a single Pt adatom on Ru(0001) by r²SCAN+rVV10 → distance to the nearest Ru atom (at its lowest site) 2.52 Å, height above the clean surface's outermost atom (at its lowest site) 1.93 Å, Bader charge (at its lowest site) -0.40 e, magnitude of its Hirshfeld spin moment (at its lowest site) 0.00 μB, energy in the hcp hollow less that in the fcc hollow -0.215 eV